When Sn substituting for Si at the Σ11 (113)[1-10] symmetric tilt grain boundary in fluorite CoSi2 (1.07 solute atoms per nm²) is calculated with r²SCAN, the shortest Sn-Co contact is 2.52 Å, the shortest Sn-Si contact is 2.70 Å and the expansion normal to the boundary relative to the clean boundary is 0.08 Å.